Simulation summary

Calculations on an N atom (bonded to 3 Si at 1.68 to 1.81 Å; 2.8 Å from the defect's centre; 5.1 Å into the amorphous Si3N4 from the interface at the Ga face (0001) of GaN) at an N dangling bond (backed by two Si) (charge -1; 3.2 Å into the amorphous Si3N4 from the interface at the Ga face (0001) of GaN) in a stack of Si$_3$N$_4$/GaN (polar faces) with HSE06 hybrid DFT (remark: one small model of the interface; the defect has rebonded away from its first site) yield an intrinsic-atomic-orbital (IAO) charge of N (ground state) of -1.10 e. With HSE06 hybrid DFT, we obtain for an N atom (bonded to 3 Si at 1.71 to 1.79 Å; 4.9 Å from the defect's centre; 0.2 Å into the amorphous Si3N4 from the interface) at interstitial H (charge -1; 0.8 Å into the Si from the interface) in a stack of Si$_3$N$_4$/Si(001) stack (remark: one small model of the interface) an intrinsic-atomic-orbital (IAO) charge of N (ground state) of -1.10 e.